Simulation summary

crystal & space group & theory & result \\
\hline
PrPtSi & P63/mmc & r2SCAN meta-GGA & N_Pt,d(EF) 0.44 per eV per Pt atom \\
Li2Fe3Al3Zr2Ti2O18 & P321 & r2SCAN meta-GGA & largest site-resolved magnetic moment 3.62 Bohr magnetons; net magnetization 0.00 T; magnetic energy difference ΔE = E_other − EFM (lowest-energy other order) -318.2 meV per magnetic atom \\